Formula	Case	Functional	Remark	Result
loss of one H atom from adsorbed CH₃C(CH)OH to the Cu(111) surface, leaving CH₂C(CH)OH* and H*	-	harmonic transition-state theory on optB88-vdW//rev-vdW-DF2	the same calculation in rev-vdW-DF2 missed its lab check on barriers	lg(k_fwd/s⁻¹) at 200 °C -1.2; lg(k_fwd/s⁻¹) at 300 °C 1.2; lg(k_fwd/s⁻¹) at 400 °C 2.8; log10 of the reverse rate constant in s⁻¹ at 300 °C, per site at unit coverages 7.5
the reaction CH3NCH2* → CH3NCH* + H* on Si-terminated ZrSi2(021) (axes c < a < b)	-	harmonic transition-state theory on r2SCAN+rVV10//rev-vdW-DF2	the same calculation in rev-vdW-DF2 missed its lab check on barriers	lg(k_fwd/s⁻¹) at 200 °C 5.6; lg(k_fwd/s⁻¹) at 300 °C 7.0; lg(k_fwd/s⁻¹) at 400 °C 8.0; log10 of the reverse rate constant in s⁻¹ at 300 °C, per site at unit coverages 2.5; base-10 logarithm of the reactive sticking coefficient at 300 °C 0.0
reaction Si2Cl6* → 2 SiCl3* on Si-terminated C54-TiSi2(111)	-	harmonic transition-state theory on optB88-vdW//rev-vdW-DF2	the same calculation in rev-vdW-DF2 missed its lab check on barriers; only an estimate, as no saddle converged	lg(k_fwd/s⁻¹) at 200 °C 4.5; lg(k_fwd/s⁻¹) at 300 °C 6.1; lg(k_fwd/s⁻¹) at 400 °C 7.2; log10 of the reverse rate constant in s⁻¹ at 300 °C, per site at unit coverages -4.2; base-10 logarithm of the reactive sticking coefficient at 300 °C -5.7
*SiI₃OH → *SiI₂OH + *I on t-WSi₂(112) (tetragonal phase, Si-terminated)	-	harmonic transition-state theory on r2SCAN+rVV10//rev-vdW-DF2	the same calculation in rev-vdW-DF2 missed its lab check on barriers	lg(k_fwd/s⁻¹) at 200 °C 9.8; lg(k_fwd/s⁻¹) at 300 °C 10.4; lg(k_fwd/s⁻¹) at 400 °C 10.8; log10 of the reverse rate constant in s⁻¹ at 300 °C, per site at unit coverages -5.7; base-10 logarithm of the reactive sticking coefficient at 300 °C -0.5
reaction TiCpCl3* → TiCpCl2* + Cl* on Al-terminated Al3Ti(110)	-	harmonic transition-state theory on optB88-vdW//rev-vdW-DF2	the same calculation in rev-vdW-DF2 missed its lab check on barriers	lg(k_fwd/s⁻¹) at 200 °C 9.0; lg(k_fwd/s⁻¹) at 300 °C 9.5; lg(k_fwd/s⁻¹) at 400 °C 9.9; log10 of the reverse rate constant in s⁻¹ at 300 °C, per site at unit coverages 3.7; base-10 logarithm of the reactive sticking coefficient at 300 °C 0.0
elementary step SiCl₂F* → SiClF* + Cl* on the Ru/Si-terminated (110) surface of RuSi in the CsCl structure type	-	harmonic transition-state theory on optB88-vdW//rev-vdW-DF2	the same calculation in rev-vdW-DF2 missed its lab check on barriers; the saddle is mainly another motion than the bond's breaking	lg(k_fwd/s⁻¹) at 200 °C 3.8; lg(k_fwd/s⁻¹) at 300 °C 5.4; lg(k_fwd/s⁻¹) at 400 °C 6.6; log10 of the reverse rate constant in s⁻¹ at 300 °C, per site at unit coverages 8.9
surface reaction Al(N(CH₃)₂)2Cl(ads) → Al(N(CH₃)₂)2(ads) + Cl(ads) on IrAl(110) with mixed Al/Ir termination	-	harmonic transition-state theory on r2SCAN+rVV10//rev-vdW-DF2	the same calculation in rev-vdW-DF2 missed its lab check on barriers	lg(k_fwd/s⁻¹) at 200 °C 5.5; lg(k_fwd/s⁻¹) at 300 °C 6.9; lg(k_fwd/s⁻¹) at 400 °C 7.8; log10 of the reverse rate constant in s⁻¹ at 300 °C, per site at unit coverages 7.8; base-10 logarithm of the reactive sticking coefficient at 300 °C 0.0
decomposition of adsorbed Mo(CO)₆ to adsorbed Mo(CO)₅ and CO over the molybdenum (110) surface with 9.1 preadsorbed CO per square nanometer	1.75 nm² cell	harmonic transition-state theory on RPBE//rev-vdW-DF2	may be too fast, as any rise to the separated fragments isn't counted; the reactant is unbound in this method, so this means little	lg(k_fwd/s⁻¹) at 200 °C 8.1; lg(k_fwd/s⁻¹) at 300 °C 9.0; lg(k_fwd/s⁻¹) at 400 °C 9.7
the reaction CH2NH* → CH2* + NH* on Mo/Si-terminated tetragonal MoSi2(110)	-	harmonic transition-state theory on rev-vdW-DF2	this method missed its lab check on barriers	lg(k_fwd/s⁻¹) at 200 °C -0.3; lg(k_fwd/s⁻¹) at 300 °C 2.2; lg(k_fwd/s⁻¹) at 400 °C 4.0; log10 of the reverse rate constant in s⁻¹ at 300 °C, per site at unit coverages -4.2; base-10 logarithm of the reactive sticking coefficient at 300 °C 0.0
loss of one H atom from adsorbed CH₃C(O)CC(CH)O to the Ir(211) surface, leaving CH₂C(O)CC(CH)O* and H*	-	harmonic transition-state theory on RPBE//rev-vdW-DF2	-	lg(k_fwd/s⁻¹) at 200 °C 3.8; lg(k_fwd/s⁻¹) at 300 °C 5.3; lg(k_fwd/s⁻¹) at 400 °C 6.3; log10 of the reverse rate constant in s⁻¹ at 300 °C, per site at unit coverages 1.4
TiHBr₃* + H* → TiBr₃* + H₂* over the Al-terminated γ-TiAl (110) surface	-	harmonic transition-state theory on optB88-vdW//rev-vdW-DF2	the same calculation in rev-vdW-DF2 missed its lab check on barriers; the saddle is only one stage's, and another may be higher; a lower path, on which other bonds change too, may exist; DFT didn't follow the whole path	lg(k_f/s⁻¹) at 200 °C, site-normalised, unit coverages -2.0; lg(k_f/s⁻¹) at 300 °C, site-normalised, unit coverages 0.7; lg(k_f/s⁻¹) at 400 °C, site-normalised, unit coverages 2.6; log10 of the reverse rate constant in s⁻¹ at 300 °C, per site at unit coverages 5.8
the reaction Si2H6* → SiH3SiH2* + H* on Sc/Si-terminated ScSi(010) (axes c < a < b)	-	harmonic transition-state theory on rev-vdW-DF2	this method missed its lab check on barriers	lg(k_fwd/s⁻¹) at 200 °C 11.2; lg(k_fwd/s⁻¹) at 300 °C 11.5; lg(k_fwd/s⁻¹) at 400 °C 11.8; log10 of the reverse rate constant in s⁻¹ at 300 °C, per site at unit coverages 8.2; base-10 logarithm of the reactive sticking coefficient at 300 °C 0.0
surface decomposition of CH₃CCH* to CH₃CC* + H* on the Si termination of Mo₅Si₃(110)	-	harmonic transition-state theory on RPBE//rev-vdW-DF2	-	lg(k_fwd/s⁻¹) at 200 °C -1.6; lg(k_fwd/s⁻¹) at 300 °C 1.1; lg(k_fwd/s⁻¹) at 400 °C 3.0; log10 of the reverse rate constant in s⁻¹ at 300 °C, per site at unit coverages 2.6; base-10 logarithm of the reactive sticking coefficient at 300 °C -1.6
H loss from SiH₃CH₃* to give SiH₂CH₃* and H* on the Si-terminated (210) facet of TiSi (axis convention b < c < a)	-	harmonic transition-state theory on RPBE//rev-vdW-DF2	-	lg(k_fwd/s⁻¹) at 200 °C 10.7; lg(k_fwd/s⁻¹) at 300 °C 11.2; lg(k_fwd/s⁻¹) at 400 °C 11.5; log10 of the reverse rate constant in s⁻¹ at 300 °C, per site at unit coverages 10.0; base-10 logarithm of the reactive sticking coefficient at 300 °C -2.6
reaction Al(Cp)* → Al* + (Cp)* on Al-terminated Al3Ta(110)	-	harmonic transition-state theory on r2SCAN+rVV10//rev-vdW-DF2	the same calculation in rev-vdW-DF2 missed its lab check on barriers	lg(k_fwd/s⁻¹) at 200 °C 8.6; lg(k_fwd/s⁻¹) at 300 °C 9.4; lg(k_fwd/s⁻¹) at 400 °C 9.9; log10 of the reverse rate constant in s⁻¹ at 300 °C, per site at unit coverages 8.4; base-10 logarithm of the reactive sticking coefficient at 300 °C 0.0
reaction Co(Cp)* + H* → Co* + CpH* on Co/Si-terminated CoSi(100)	-	harmonic transition-state theory on optB88-vdW//rev-vdW-DF2	the same calculation in rev-vdW-DF2 missed its lab check on barriers; the saddle is only one stage's, and another may be higher; DFT didn't follow the whole path	lg(k_f/s⁻¹) at 200 °C, site-normalised, unit coverages -21.0; lg(k_f/s⁻¹) at 300 °C, site-normalised, unit coverages -15.3; lg(k_f/s⁻¹) at 400 °C, site-normalised, unit coverages -11.2; log10 of the reverse rate constant in s⁻¹ at 300 °C, per site at unit coverages -0.8